Computed values

According to r²SCAN linear response, K2CuFeCl6 [No. 128] (transition: Néel) has a Curie-Weiss temperature by linear response of -177 K. According to PBE linear response, Co2FeSi [No. 225] (transition: Curie) has a Curie-Weiss temperature by linear response of 1120 K, a magnon bandwidth by linear response of 766 meV and a spin-wave stiffness by linear response of 279 meV Å². In the lab, it shows a Curie-Weiss temperature of 1150 K (Heusler) and a spin-wave stiffness of 715 meV Å².